DFT results

Task: estimate the r²SCAN result for Ti3Ta2Al2C3 [R3m].
Answer: average DOS within approximately ±0.4 eV of the Fermi level 0.325 states/eV per atom

Task: estimate the rSCAN result for Hf8C3As2N3 [P-3m1] (remark: doubtful: it includes the strain energy of another functional's geometry).
Answer: heat of formation -1.45 eV per atom

Q: What does PET-OMat-S (machine-learned potential) give for the (110) surface of HfIrSn [F-43m] (8.9 Å film)?
A: The surface energy γ is 1.31 J/m^2.

Task: estimate the GGA-PBEsol result for the (10-10) surface of Ca2MgRh3 [P63/mmc] (9.5 Å film).
Answer: surface energy γ 1.32 J/m^2

Q: What does HSE12 give for diindium pentatelluride(II) [C2/c]?
A: The theoretical min. direct gap is 1.478 eV.

Task: estimate the rVV10 result for Zr₂TiVS₈ [P-3m1].
Answer: maximum atom-resolved spin moment 1.120 μ_B

Task: estimate the r²SCAN+rVV10 result for a sheet of InCrS3.
Answer: electron affinity (EA) 4.99 eV

Task: estimate the HSE result for Zr₆ZnSb₂ [P-62m].
Answer: theoretical E_gap 0.00 eV

Task: estimate the GGA-PBEsol result for the (110) face of Ir₂CoPt [P4mm] (film 5.7 angstroms in thickness) (remark: doubtful).
Answer: total magnetic moment per atom 0.35 μB/atom

Task: estimate the HSE12 result for As substituting for S (site 3 of 3) in MgLa3AlS7 [P63] (1 in 14) (remark: doubtful).
Answer: theoretical widest gap in the density of states around EF 1.529 eV

Q: What does r²SCAN give for InGa₄Al₃N₈ [Cm]?
A: The theoretical widest gap in the density of states around EF is 2.326 eV and the theoretical ε(lowest unoccupied) − ε(highest occupied) is 2.326 eV.

Task: estimate the LDA result for a (001) film of HfCrP (about 8 Å thick, with Nb for the outermost Hf) (remark: doubtful).
Answer: E_vac − EF 4.47 eV